## Cd1 Si2 Sr1 Zn1 [I-4m2]
HSE12s results
N(E) within ~0.2 eV of EF: 0.130 states/eV per atom